crystal  symmetry  case  method  remark  result
Pd2AuCuSn4  P-3m1  on the lattice of Co2AuCuSn4  PET-OMat-S (machine-learned potential)  -  elastic constant C44 62.07 GPa; Poisson's ratio (Hill average) 0.434
RbTlHg2Sb2  P-3m1  on the lattice of CsTlHg2Sb2  MACE-MPA-0+D3(BJ) (machine-learned potential)  -  elastic constant C44 14.05 GPa; Poisson's ratio (Hill average) 0.301; longitudinal speed of sound in a polycrystal 2.154 km/s; transverse speed of sound in a polycrystal 1.149 km/s; elastic Debye temperature 118.3 K
HfGeS4  I4_1/a  -  SevenNet-l3i5 (machine-learned potential)  -  elastic constant C44 26.91 GPa; Poisson's ratio (Hill average) 0.351; longitudinal speed of sound in a polycrystal 5.040 km/s; transverse speed of sound in a polycrystal 2.413 km/s; elastic Debye temperature 299.0 K
Ti2RuRh5  I4/mmm  -  PET-OMAD-S (machine-learned potential)  -  elastic constant C44 168.6 GPa; Poisson's ratio (Hill average) 0.273; longitudinal speed of sound in a polycrystal 6.150 km/s; transverse speed of sound in a polycrystal 3.436 km/s; elastic Debye temperature 476.1 K
Ti2FeN  R-3m  -  MACE-MPA-0 (machine-learned potential)  doubtful: it relaxed to a cell whose proportions differ from the given one's by over 8%  elastic constant C44 32.45 GPa; Poisson's ratio (Hill average) 0.364; longitudinal speed of sound in a polycrystal 6.039 km/s; transverse speed of sound in a polycrystal 2.789 km/s; elastic Debye temperature 412.6 K
Cs2CdF4  I4/mmm  on the lattice of Cs2MnF4  PBEsol  -  elastic constant C44 6.34 GPa; Poisson's ratio (Hill average) 0.378; longitudinal speed of sound in a polycrystal 3.752 km/s; transverse speed of sound in a polycrystal 1.663 km/s; elastic Debye temperature 208.5 K
K5PtAgO2  P4/mmm  -  r²SCAN  -  elastic constant C44 8.78 GPa; Poisson's ratio (Hill average) 0.267; longitudinal speed of sound in a polycrystal 3.490 km/s; transverse speed of sound in a polycrystal 1.967 km/s; elastic Debye temperature 212.2 K
ScIr2Ga4  R-3m  -  MACE-MPA-0 (machine-learned potential)  -  elastic constant C44 27.22 GPa; Poisson's ratio (Hill average) 0.374; longitudinal speed of sound in a polycrystal 4.127 km/s; transverse speed of sound in a polycrystal 1.851 km/s; elastic Debye temperature 244.2 K